Computed values

formula & symmetry & system & method & 600 K Seebeck coefficient when doped to 1e+18 carriers per cubic centimeter [μV/K] & 600 K Seebeck coefficient when doped to 1e+19 carriers per cubic centimeter [μV/K] & 600 K Seebeck coefficient when doped to 1e+20 carriers per cubic centimeter [μV/K] & 600 K Seebeck coefficient when doped to 1e+21 carriers per cubic centimeter [μV/K] \\
\hline
monoclinic yttrium scandium sulfide Y$_{3}$ScS$_{6}$ & P2$_{1}$/m & holes in the valence band & r2SCAN + spin-orbit coupling & 572 & 375 & 182 & 28 \\